Computed values

- YScN2 (P4/mmm), (1,1) superlattice: PBEsol arithmetic mean of the Voigt and Reuss shear moduli 140.8 GPa, polycrystalline Young's modulus (Hill) 337.5 GPa, Poisson's ratio from the Hill-averaged bulk and shear moduli 0.198, polycrystalline longitudinal sound velocity 8.456 km/s, vt (polycrystal) 5.189 km/s, Debye temperature (elastic) 728.0 K
- NpAlGa (P6/mmm), (1,1) superlattice: MACE-MPA-0 (machine-learned potential) arithmetic mean of the Voigt and Reuss shear moduli 39.44 GPa, polycrystalline Young's modulus (Hill) 99.64 GPa, elastic stiffness c11 114.3 GPa, elastic stiffness c12 69.94 GPa, elastic stiffness c13 42.29 GPa, elastic stiffness c33 101.1 GPa
- NaAgCdSeS (P3m1), (1,1) superlattice: PET-OMAD-S (machine-learned potential) arithmetic mean of the Voigt and Reuss shear moduli 13.14 GPa, polycrystalline Young's modulus (Hill) 35.20 GPa, elastic stiffness c11 70.35 GPa, elastic stiffness c12 41.71 GPa, elastic stiffness c13 20.18 GPa, elastic stiffness c33 43.71 GPa
- Y2Si3Ge3 (C2/m), (2,2) superlattice: MACE-MPA-0 (machine-learned potential) arithmetic mean of the Voigt and Reuss shear moduli 43.53 GPa, polycrystalline Young's modulus (Hill) 107.4 GPa, Poisson's ratio from the Hill-averaged bulk and shear moduli 0.234, polycrystalline longitudinal sound velocity 5.027 km/s, vt (polycrystal) 2.962 km/s, Debye temperature (elastic) 359.6 K
- Mn2CoNi (Cmmm): MEAM (force field) arithmetic mean of the Voigt and Reuss shear moduli 60.89 GPa, polycrystalline Young's modulus (Hill) 162.8 GPa, ω_max(Γ) of the simulation cell 271.6 cm-1, Poisson's ratio from the Hill-averaged bulk and shear moduli 0.337, polycrystalline longitudinal sound velocity 5.512 km/s, vt (polycrystal) 2.732 km/s
- SrPd2GaSi (P4/nmm): SevenNet-0 (machine-learned potential) arithmetic mean of the Voigt and Reuss shear moduli 18.85 GPa, polycrystalline Young's modulus (Hill) 52.65 GPa, elastic stiffness c11 107.6 GPa, elastic stiffness c12 62.24 GPa, elastic stiffness c13 79.30 GPa, elastic stiffness c33 114.4 GPa
- Co2Al2Ge (P-3m1): SevenNet-l3i5 (machine-learned potential) arithmetic mean of the Voigt and Reuss shear moduli 64.78 GPa, polycrystalline Young's modulus (Hill) 169.8 GPa, elastic stiffness c11 232.2 GPa, elastic stiffness c12 120.3 GPa, elastic stiffness c13 95.83 GPa, elastic stiffness c33 256.5 GPa
- V3Mo3RhGa (R3), (1,1) superlattice: PET-OMat-S (machine-learned potential) arithmetic mean of the Voigt and Reuss shear moduli 89.27 GPa, polycrystalline Young's modulus (Hill) 234.3 GPa, ω_max(Γ) of the simulation cell 283.3 cm-1, Poisson's ratio from the Hill-averaged bulk and shear moduli 0.312, polycrystalline longitudinal sound velocity 6.105 km/s, vt (polycrystal) 3.190 km/s